DFT (PBE) predicts that CdSeO4 [Cmcm] (+2.25% uniaxial strain along [100]) has a d_max from Cd to its first coordination shell of 2.395 Å and an average transverse strain of -0.904 %.